Calculated properties

Task: estimate the r2SCAN result for a neutral Mn-site vacancy (V_Mn) in ZrMnSi (space group Pnma, no. 62) (under manganese-rich conditions).
Answer: formation energy E_f 2.3 eV

Task: estimate the r2SCAN result for a (0 1 0)-oriented surface of Ca₂V₂O₇ (calcium pyrovanadate) (space group C2/m, no. 12) (Ca termination above 2 O).
Answer: outward displacement of the outermost Ca atoms relative to the slab centre -0.25 Å

Task: estimate the r2SCAN result for the BeGeAs₂ (1 1 0) surface (space group I4̄2d, no. 122) (As termination above BeGe).
Answer: outward displacement of the outermost As atoms relative to the slab centre 0.08 Å

Q: What does r²SCAN+rVV10 give for CoMnSe₂ (space group P4̄m2, no. 115)?
A: The energy cost of exfoliation per unit area (ΔE_exf) is 19.2 meV/Å^2, the exfoliation energy per atom is 80 meV atom⁻¹, the N(E_F) of the monolayer is 0.25 per eV per atom and the band overlap energy of an isolated layer is 0.23 eV.

Q: What does HSE06 give for the Bi₂SeS₂ (0 1 1) surface (space group Immm, no. 71) (S termination above Bi, from the bulk band edges)?
A: The VBM depth below vacuum is 5.6 eV.

Q: What does r²SCAN+rVV10 give for Ba₂Rh₂Zn (space group R3̄m, no. 166)?
A: The V/N is 32 Å^3/atom.

Q: What does r²SCAN with HSE06 band edges give for O vacancy in CaSc2O4 (space group Cmcm) (site 4c at 0 0.45 0.25) (remark: further charges may be stable)?
A: The 0–0 transition energy for hole capture starting from charge state +1 is 2.98 eV, the lattice relaxation energy for hole capture by the +1 charge state is 0.89 eV, the ⟨ħω⟩ (h⁺ capture, initial q = +1) is 56 meV, the lower-bound estimate of the Huang–Rhys parameter S for hole trapping in charge state +1 is 15.9, the classical barrier ΔE_b for non-radiative hole capture in the +1 charge state is 1.23 eV and the peak emission energy E_em for hole capture at charge +1 (if radiative) is 2.09 eV.

Q: What does r²SCAN+rVV10 with HSE06 band edges give for a F substitutional on O (F_O) in C₁₉H₂₀O (space group Cmc2₁, no. 36) (equilibrated with the crystal's decomposition phases)?
A: The E_f(q = +1, E_F = E_VBM) is 0.54 eV, the E_f(q = 0, E_F = E_VBM) is 1.43 eV and the E_f(q = -1, E_F = E_VBM) is 5.81 eV.

Q: What does r2SCAN give for the (100) surface of AgPS (space group Pnma) (ending in S over Ag, from the bulk band edges)?
A: The E_vac − E_CBM is 4.3 eV.

Q: What does HSE06 give for interstitial H (Hᵢ) in BaLu₂O₄ (space group Pnma, no. 62)?
A: The E(+1/-1) - E_VBM is 3.68 eV and the E_CBM - E(+1/-1) is 1.04 eV.

Q: What does r2SCAN give for Ti hopping between interstitial positions in β-gallium sesquioxide (2+ charge state) (remark: In r2SCAN a form with the displaced host atom further from the guest, or the host further rearranged, lies up to 0.2 eV below the lowest compact form; In r2SCAN, at the highest saddle, a mostly filled level lies 0.21 eV above the host's conduction edge, so with that method's gap the defect may not hold this charge there; The program warned of excitonic_instability at the lowest form or on the highest hop, so an electronic state may not be the lowest; At the highest saddle the closed shell isn't the lowest electronic state)?
A: The E_mig along [0 0 1] is 1.23 eV, the upper limit of the migration energy within the (1 0 0) plane is 1.63 eV and the upper bound on the 3D migration barrier is 2.13 eV.

Q: What does r2SCAN give for the (001) surface of BaZn(CN2)2 (space group Pbca) (ending in N over C)?
A: The energy of filled surface states above the top of the valence band is 0.61 eV, the unoccupied surface-state depth (E_c − E_ss) is 0.31 eV and the mean of the two principal surface stresses (tension positive) is -0.9 N/m.

Task: estimate the r2SCAN result for the MnP-type molybdenum monoarsenide (1 0 0) surface (As termination above Mo).
Answer: outward displacement of the outermost As atoms relative to the slab centre 0.05 Å

Task: estimate the r2SCAN result for the (1-10) surface of MgSnF4 (space group P-1) (ending in half a plane of Sn2F2 over F).
Answer: mean of the two principal surface stresses (tension positive) 0.4 N/m

Task: estimate the r²SCAN+rVV10 with HSE06 band edges result for a Sc-site vacancy (V_Sc) in ScInSe₂ (space group R3m, no. 160).
Answer: E(0/-1) - E_VBM 0.00 eV, E_CBM - E(0/-1) 0.39 eV, E(-1/-2) - E_VBM 0.01 eV, E_CBM - E(-1/-2) 0.39 eV, E(-2/-3) - E_VBM 0.02 eV and E_CBM - E(-2/-3) 0.38 eV

Q: What does r2SCAN give for In₂BP₃O₁₂ (space group P6₃/m, no. 176)?
A: The minimum B–O interatomic distance is 1.36 Å, the minimum P–O interatomic distance is 1.51 Å and the minimum In–O interatomic distance is 2.09 Å.

Q: What does r²SCAN+rVV10 give for the Ca₂GaGeP (1 0 0) surface (space group P2₁/m, no. 11) (CaP termination above Ca)?
A: The mean of the two principal surface stresses (tension positive) is 1.0 N/m.

Q: What does r²SCAN with HSE06 band edges give for a P substitutional on N (P_N) in BeCN₂ (space group I4̄2d, no. 122) (remark: further charges may be stable)?
A: The 300 K emission peak width (FWHM) for capture of a VBM hole by the -2 charge state is 0.63 eV.

Task: estimate the r2SCAN result for the Ca₅MgZn₂ (1 1 0) surface (space group I4/mcm, no. 140) (half a plane of Ca₂Mg₂ termination above 2 Ca).
Answer: outward displacement of the outermost Ca atoms relative to the slab centre -0.09 Å and outward displacement of the outermost Mg atoms relative to the slab centre -0.07 Å

Q: What does r2SCAN give for the (10-10) surface of Zr3CoNiPdAl3 (space group P-6) (ending in Al over NiAl)?
A: The work function is 4.2 eV.

Q: What does r2SCAN give for the (001) surface of MoPt2-type VPt2 (space group Immm) (ending in Pt over V)?
A: The outward displacement of the outermost Pt atoms relative to the slab centre is 0.00 Å.

Q: What does r2SCAN give for the SrPtSbO₆ (0001) surface (space group P312, no. 149) (half a plane of Sr termination above 3 O)?
A: The mean of the two principal surface stresses (tension positive) is -0.9 N/m.

Task: estimate the r2SCAN result for a neutral Si vacancy in Pt2Si3 (space group P63/mmc) (site 4f at 1/3 2/3 0.56, Si-rich).
Answer: ΔE_f without atomic relaxation 1.16 eV and Δμ_tot 0.0 Bohr magnetons

Q: What does r²SCAN with HSE06 band edges give for interstitial H (Hᵢ) in B₂CS (space group I4̄2d, no. 122)?
A: The number of unpaired electrons in the +1 charge state is 0.00, the number of unpaired electrons in the 0 charge state is 1 and the number of unpaired electrons in the -1 charge state is 0.00.

Q: What does r2SCAN give for Cr and Nb on each other's sites in C15 NbCr2 (space group Fd-3m) (charge: 0)?
A: The formation energy of a close antisite pair is 1.34 eV.

Task: estimate the r²SCAN+rVV10 result for the MnPd₂O₆ (0001) surface (space group P3̄1m, no. 162) (3 O termination above MnPd₂).
Answer: calculated energy gap at the surface 1.17 eV

Q: What does r²SCAN with HSE06 band edges give for a Co substitutional on Sc (Co_Sc) in Sc₂Se₃ (scandium sesquiselenide) (space group C2/m, no. 12) (Wyckoff site 4g, x = 0, y = 0.33, z = 0, growth conditions minimizing the defect's E_form)?
A: The formation energy with the Fermi level at midgap is 0.90 eV.

Q: What does HSE06 give for a (0 0 1)-oriented surface of V₂O₅ (divanadium pentoxide) (space group Pnma, no. 62) (half a plane of O termination above O, O, V, 2 O, V, V, 2 O, V, O, O, 2 O and O, from the bulk band edges)?
A: The VBM depth below vacuum is 9.8 eV.

Task: estimate the r2SCAN result for a (101̄0)-oriented surface of Fe₂Si (diiron silicide) (space group P6̄2m, no. 189) (Fe termination above Si, Fe and Fe₂Si).
Answer: sphere-integrated magnetic moment of the topmost iron atoms 2.74 Bohr magnetons

Q: What does r²SCAN+U give for the Mn₄B₂S₆O₂₅ (0001) surface (space group P3̄, no. 147) (Mn termination above 3 O, from the bulk band edges)?
A: The VBM depth below vacuum is 6.1 eV.

Task: estimate the r²SCAN+rVV10 result for the Al₄Sb₃As (2 1 0) surface (space group P4̄3m, no. 215) (half a plane of SbAs termination above Al, from the bulk band edges).
Answer: E_vac − E_CBM 4.2 eV

Q: What does r²SCAN+rVV10 with HSE06 band edges give for Cr on Mg's site in BaMg2P2 (space group P-3m1) (in the growth that favours it most)?
A: The formation energy with the Fermi level at midgap is 0.98 eV.